First-principles data

At the DFT-PBE level, orthorhombic CaSeO3 (calcium selenite) (Pnma) shows a lattice parameter a of 6.515 Å, a length of lattice vector b of 8.488 Å, a length of lattice vector c of 5.412 Å, a crystallographic density D_x of 3.707 g/cm³, an average nearest-neighbor distance of 1.861 Å and a minimum nearest-neighbour distance of 1.731 Å.
At the DFT-PBEsol level, substitutional S on the As site (S_As) in monoclinic Ga3NPAs (Cm) (25% S) shows a lattice parameter a of 12.16 Å, a length of lattice vector b of 3.694 Å, a length of lattice vector c of 5.139 Å, an average nearest-neighbor distance at the 4-coordinate dopant site of 2.434 Å and a relative change in volume per atom of -0.294 %.
At the DFT-PBE level, ZrTi3O8 (Pm) shows a lattice parameter a of 6.094 Å, a length of lattice vector b of 3.836 Å and a length of lattice vector c of 9.235 Å.
At the DFT-PBE level, substitutional Ga on the Pt site (Ga_Pt) in orthorhombic Na2PtO3 (Fddd) (1 in 4) shows a lattice parameter a of 6.470 Å, a length of lattice vector b of 9.064 Å, a length of lattice vector c of 18.89 Å, an average nearest-neighbor distance at the 6-coordinate dopant site of 2.074 Å and a relative change in volume per atom of -0.713 %.